According to PBEsol, a (100) film of CaInN (about 11 Å thick (on the ordered crystal's own axes), with Tl for the outermost In) has a nearest-neighbor distance averaged over all atoms of 2.163 Å, an out-of-plane distance between the outermost atoms of 9.753 Å and a nearest-neighbour separation between a substitutional atom and the host film of 2.111 Å.

At the PBEsol level, a (100) surface slab of NbPd₈ (approximately 8 Å thick, {110} in cubic notation, with silver replacing the outermost palladium) shows a nearest-neighbor distance averaged over all atoms of 2.667 Å, an out-of-plane distance between the outermost atoms of 7.146 Å and a nearest-neighbour separation between a substitutional atom and the host film of 2.771 Å.